Computed values

| Compound | Case | Method | Remark | ΔE_B(In 1s, initial state) with respect to the pristine-film In average [eV] | Initial-state In 1s core-level shift (CLS) from the same atom's binding energy in the pristine structure [eV] |
|---|---|---|---|---|---|
| amorphous InGaZnO_x (In/Ga/Zn molar ratio 3/2/1) | In atom (with a share of the trapped electrons; neighbours O at 2.13, 2.21 and 2.46 Å; nearest metal Ga at 2.89 Å; 3.28 Å from the defect) at interstitial H (charge -1; as a hydroxyl; nearest metals Ga at 2.4 Å, Zn at 2.6 Å, In at 2.7 Å, Ga at 2.8 Å and In at 2.9 Å) | r2SCAN | not checked against measurements; a learned potential made the glass; it may ionize in a larger cell; metals trap two of the electrons, and in HSE06 such forms are almost never as stable as charge +1; without the cell's charged background, about 0.2 eV higher per unit of positive charge; with the core hole its sign may differ | 0.45 | 0.17 |
| amorphous InGaZnO₄ (a-InGaZnO₄) | In atom (neighbours O at 2.13, 2.19, 2.20, 2.20 and 2.27 Å; H at 1.94 Å; nearest metal Zn at 3.15 Å; 1.94 Å from the defect) at an O vacancy holding two H (charge +2; as one H on metal and a hydroxyl; the missing O was bonded to 3 In and 1 Ga; nearest metals In at 2.1 Å, In at 2.2 Å, Ga at 2.3 Å, In at 2.4 Å and Ga at 3.4 Å) | r2SCAN | not checked against measurements; a learned potential made the glass; without the cell's charged background, about 0.2 eV higher per unit of positive charge; with the core hole its sign may differ | 0.29 | 0.42 |
| amorphous In-Ga-Zn oxide (In:Ga:Zn = 4:2:3) | In atom (bonded to 5 O and 1 H; to 5 O without the defect; 1.95 Å from the defect) at interstitial H (charge -1; as H on metal; nearest metals Zn at 1.7 Å, In at 2.0 Å, Ga at 2.5 Å, Zn at 3.0 Å and In at 3.1 Å) | r2SCAN | not checked against measurements; a learned potential made the glass; usually not the lowest form at this charge; includes a lasting rearrangement of the glass; without the cell's charged background, about 0.2 eV higher per unit of positive charge; with the core hole its sign may differ | 0.44 | -0.19 |
| amorphous InGaZnO_x (In/Ga/Zn molar ratio 3/1/2) | In atom (bonded to 6 O; 2.92 Å from the defect) at interstitial H (charge +1; as a hydroxyl; nearest metals In at 2.6 Å, In at 2.7 Å, In at 2.8 Å, Ga at 2.8 Å and In at 2.9 Å) | r2SCAN | not checked against measurements; a learned potential made the glass; without the cell's charged background, about 0.2 eV higher per unit of positive charge; with the core hole its sign may differ | -0.61 | 0.05 |
| amorphous In-Ga-Zn oxide (In:Ga:Zn = 1:2:1) | In atom (bonded to 6 O; 3.40 Å from the defect) at an O vacancy holding two H (charge +2; as one H on metal and a hydroxyl; the missing O was bonded to 1 In, 2 Ga and 1 Zn; nearest metals Ga at 1.7 Å, Ga at 2.2 Å, In at 2.4 Å, Zn at 2.5 Å and Zn at 3.6 Å) | r2SCAN | not checked against measurements; a learned potential made the glass; without the cell's charged background, about 0.2 eV higher per unit of positive charge; with the core hole its sign may differ | 0.07 | 0.35 |
| amorphous indium gallium oxide with an atomic In:Ga ratio of 3:1 | In atom (bonded to 6 O; 3.32 Å from the defect) at interstitial H (charge +1; as a hydroxyl; nearest metals Ga at 2.4 Å, In at 2.5 Å, Ga at 2.5 Å, In at 2.6 Å and In at 3.3 Å) | r2SCAN | not checked against measurements; a learned potential made the glass; without the cell's charged background, about 0.2 eV higher per unit of positive charge; with the core hole its sign may differ | -0.38 | 0.06 |
| amorphous In₂O₃ (a-In₂O₃) | In atom (bonded to 4 O; 3.71 Å from the defect) at interstitial H (charge -1; as H on metal; nearest metals In at 1.8 Å, In at 2.0 Å, In at 3.1 Å, In at 3.4 Å and In at 3.4 Å) | r2SCAN | not checked against measurements; a learned potential made the glass; usually not the lowest form at this charge; includes a lasting rearrangement of the glass; without the cell's charged background, about 0.2 eV higher per unit of positive charge; with the core hole its sign may differ | -0.33 | -0.07 |
| amorphous In-Zn oxide (In:Zn = 1:1) | In atom (neighbours O at 2.10, 2.16, 2.17, 2.18, 2.28 and 2.32 Å; nearest metal Zn at 3.10 Å; 3.83 Å from the defect) at interstitial H (charge +1; as a hydroxyl; nearest metals In at 2.5 Å, In at 2.6 Å, In at 2.9 Å, In at 3.2 Å and Zn at 3.2 Å) | r2SCAN | not checked against measurements; a learned potential made the glass; includes a lasting rearrangement of the glass; without the cell's charged background, about 0.2 eV higher per unit of positive charge; with the core hole its sign may differ | 0.11 | 0.29 |